{"formula": "C₇Sc₄", "sg": "No. 14", "xc": "r²SCAN", "Sc-3d N(E_F) per eV per Sc atom": 0.039, "C-2p N(E_F) per eV per C atom": 0.023}
{"formula": "NiPdZn2", "sg": "Fm-3m", "xc": "r²SCAN", "Ni-3d N(E_F) per eV per Ni atom": 0.86, "Pd-4d N(E_F) per eV per Pd atom": 0.30, "Zn-3d N(E_F) per eV per Zn atom": 0.008}